Relaxed structures from a DFT study of these cases:
- bulk polar (Pca21) Hf0.5Zr0.5O2; ordered alloy, stress-free
- bulk bcc V; stress-free
- a shorted capacitor of polar (Pca21) Hf0.5Zr0.5O2 (001) between V(110) electrodes; 8 cation planes thick, ordered alloy, bcc V strained to fit the film, abrupt single-domain model

They can include metastable forms, forms that only their symmetry keeps from distorting, and reference structures, such as a clean host or a free molecule. Many lattices were held, and may come from another functional. Learned potentials proposed many of the starting structures, and made any amorphous part.

A periodic stack of film and electrode (24 Hf, 96 O, 60 V and 24 Zr atoms), relaxed in r2SCAN+rVV10 with its third lattice vector free:
204
Lattice="5.2453 0 0 0.0046 15.1053 0 -2.2891 0.4545 30.9555" pbc="T T T"
Zr 2.522 2.613 0.041
Hf 5.133 15.063 0.043
O 3.446 11.027 0.614
O 3.422 0.932 0.737
O 3.432 5.919 0.668
O 0.774 6.587 0.705
O 0.836 11.683 0.719
O 0.79 1.61 0.765
O 4.083 8.597 1.038
O 1.441 9.036 1.143
O 4.085 3.562 1.243
O 1.426 4.018 1.237
O 4.081 13.624 1.198
O 1.437 14.099 1.208
Hf 0.203 7.669 2.419
Zr 2.827 10.035 2.402
Hf 0.226 2.631 2.522
Zr 2.848 4.981 2.498
Hf 0.235 12.705 2.477
Zr 2.843 15.048 2.505
O 4.602 0.946 3.25
O 1.975 1.64 3.238
O 4.594 6.002 3.224
O 1.955 6.686 3.163
O 4.6 11.023 3.177
O 1.979 11.703 3.201
O 3.883 8.663 3.656
O 1.243 9.028 3.694
O 3.91 3.617 3.767
O 1.27 4.002 3.771
O 3.915 13.679 3.752
O 1.268 14.061 3.757
Zr 2.513 2.627 5.042
Hf -0.118 4.977 5.018
Zr 2.509 7.663 4.968
Hf -0.112 10.008 4.964
Zr 2.516 12.691 5.018
Hf -0.107 15.037 5.027
O 3.382 0.917 5.743
O 3.366 5.954 5.704
O 0.754 6.663 5.723
O 3.387 10.988 5.702
O 0.749 11.684 5.738
O 0.751 1.618 5.768
O 4.096 8.637 6.23
O 1.451 9.031 6.24
O 4.088 3.607 6.294
O 1.44 3.994 6.298
O 4.092 13.67 6.292
O 1.451 14.057 6.29
Zr 2.843 4.989 7.547
Hf 0.224 7.672 7.512
Zr 2.843 10.012 7.517
Hf 0.229 12.702 7.542
Hf 0.221 2.64 7.557
Zr 2.847 15.052 7.559
O 4.615 5.976 8.244
O 1.981 6.704 8.217
O 1.983 11.718 8.249
O 4.604 0.948 8.293
O 1.975 1.652 8.268
O 4.602 11.019 8.264
O 3.907 3.613 8.817
O 1.265 4.005 8.829
O 3.908 8.647 8.784
O 1.265 9.044 8.784
O 3.914 13.682 8.825
O 1.269 14.066 8.825
Hf -0.114 9.998 10.048
Zr 2.507 2.641 10.091
Hf -0.128 4.976 10.072
Zr 2.501 7.659 10.058
Zr 2.518 12.692 10.082
Hf -0.106 15.037 10.082
O 3.34 5.932 10.729
O 0.711 6.696 10.731
O 3.381 0.922 10.801
O 0.752 1.618 10.825
O 3.391 10.992 10.784
O 0.747 11.687 10.807
O 4.072 3.601 11.346
O 4.078 8.643 11.324
O 1.432 9.045 11.326
O 1.429 4.003 11.361
O 4.101 13.673 11.363
O 1.455 14.058 11.358
Hf 0.213 2.653 12.602
Zr 2.839 5.011 12.623
Hf 0.219 7.664 12.572
Zr 2.851 9.996 12.589
Hf 0.243 12.677 12.608
Zr 2.858 15.054 12.605
O -0.596 5.929 13.211
O 1.998 6.765 13.168
O 1.967 1.644 13.347
O 2.01 11.725 13.288
O -0.634 0.946 13.381
O -0.655 11.025 13.407
O 3.922 3.571 13.871
O 1.257 4.023 13.9
O 3.912 8.628 13.875
O 1.271 9.058 13.88
O 3.963 13.667 13.895
O 1.321 14.067 13.902
Zr 2.447 2.716 15.132
Hf -0.228 5.01 15.145
Zr 2.418 7.672 15.142
Zr 2.517 12.679 15.145
Hf -0.13 14.987 15.134
Hf -0.148 9.89 15.164
O 3.192 5.887 15.502
O 0.659 6.682 15.744
O 1.018 11.455 15.838
O 3.771 1.23 16.031
O 1.126 1.306 16.024
O 3.745 11.249 16.131
O 3.817 3.713 16.424
O 1.136 3.856 16.431
O 3.907 8.643 16.426
O 3.881 13.822 16.432
O 1.258 13.867 16.43
O 1.31 8.991 16.498
Hf -0.165 2.417 17.386
Hf -0.031 12.462 17.383
Zr 2.504 15.223 17.539
Zr 2.579 5.048 17.597
Hf 0.071 7.708 17.734
Zr 2.745 10.018 17.726
O -0.861 5.944 17.983
O 1.833 6.827 18.386
O 1.505 11.662 18.643
O 1.128 1.496 18.715
O 3.633 1.575 18.689
O -1.224 11.595 18.802
V -0.959 5.651 19.88
V -0.247 0.581 19.957
V 0.89 3.163 20.046
V 3.498 3.179 19.96
V 2.134 8.256 19.991
V 0.214 10.727 19.984
V -1.219 13.313 20.032
V 1.393 13.294 20.002
V 2.38 0.699 20.104
V 1.623 5.695 20.114
V 2.805 10.891 20.211
V -0.546 8.41 20.296
V -0.993 1.917 22.018
V -0.117 4.43 22.039
V 2.499 4.439 22.034
V 1.594 1.936 22.057
V 0.64 6.903 22.095
V 3.248 6.908 22.051
V 1.376 9.459 22.109
V -0.354 12.019 22.087
V 0.629 14.523 22.073
V 3.254 14.515 22.094
V -1.252 9.485 22.164
V 2.249 12.05 22.161
V -1.736 3.29 23.914
V -0.229 0.636 24.129
V -1.05 5.668 24.134
V 1.564 5.651 24.138
V 0.602 10.659 24.125
V 3.21 10.67 24.145
V -1.144 13.245 24.094
V 1.479 13.245 24.111
V 2.394 0.701 24.161
V 0.751 3.117 24.154
V -0.231 8.093 24.162
V 2.376 8.114 24.175
O 2.37 2.48 25.21
V -1.105 9.385 26.117
V -0.22 11.882 26.142
V 2.382 11.912 26.129
V 2.346 4.29 26.228
V -0.291 4.378 26.221
V 0.646 6.861 26.199
V 3.241 6.891 26.211
V 1.513 9.392 26.201
V 0.626 14.398 26.185
V 3.265 14.399 26.178
V -1.249 1.863 26.258
V 1.257 1.694 26.522
V -0.201 8.163 28.139
V -1.99 10.588 28.11
V -1.199 5.702 28.202
V -1.099 13.018 28.175
V 1.451 13.058 28.158
V 2.639 15.495 28.241
V 0.261 3.249 28.277
V 1.464 5.724 28.271
V 2.382 8.149 28.317
V 0.695 10.684 28.291
V -0.037 0.591 28.419
V 2.93 3.047 28.404
O -1.289 9.232 29.489
O -1.271 14.455 29.543
O 1.372 14.555 29.55
O -1.089 4.198 29.577
O 1.542 4.169 29.581
Hf 2.86 5.363 30.932
Zr 0.183 8.001 30.901
Hf 2.882 10.509 30.9
Zr 0.221 13.176 30.879
